DFT results

Compound; Space group; System; Method; Result
Ag6ZnGa5; C2/m; (010) surface, 13.1 Å film; r²SCAN; density of states within about 0.2 eV of the Fermi level 0.318 states/eV per atom
Pt₂Si; No. 189; germanium replacing silicon (site 1 of 2), doped with 5.56% germanium; HISS; density of states within about 0.4 eV of the Fermi level 0.143 states/eV per atom
Nb₃Ge₂; No. 127; neutral germanium antisite on the niobium site (6-fold site), 30-atom simulation cell; r²SCAN; "mean outward shift of the defect site's first shell of neighbours -0.022 Å; largest shift of a host atom 0.097 Å"
TiFe₂Co₅; No. 139; neutral cobalt vacancy (14-fold site), 32-atom simulation cell, with respect to the elemental phases; PBEsol; formation energy 1.96 eV
HfNbPd; -; slab cut parallel to the (100) plane, slab thickness of about 8 Å, indexed in the ordered cell, Pd atoms nearest the surface replaced with Pt; vdW-DF3-opt1; work function 4.02 eV
BaAuSbTe₃(010) slab; No. 11; 11.1-Å-thick slab; r²SCAN; calculated band gap 0.97 eV
ScPt₅P; No. 123; neutral platinum antisite on the scandium site, 28-atom simulation cell, with respect to the elemental phases; PBEsol; formation energy 5.23 eV
Zr2Sn; Pnma; -; WC; density of states within about 0.4 eV of the Fermi level 0.895 states/eV per atom